DFT results

TASK on r²SCAN geometries gives hexagonal ZnO (P63mc) with Ge substituting for 6.25% of the Zn atoms (2.6×10²¹ cm⁻³) (periodic array of neutral dopants, at the undoped r2SCAN lattice, no spin-orbit coupling) (remark: not checked against measurements) a mean energy of the Ge p level in the conduction band (above the valence band edge) of 5.39 eV, a bottom of the Ge p level in the conduction band (above the valence band edge) of 5.17 eV, a top of the Ge p level in the conduction band (above the valence band edge) of 5.54 eV, a filling of the Ge p level in the conduction band of 0.0 % and a share on Ge of the Ge p level in the conduction band of 34 %.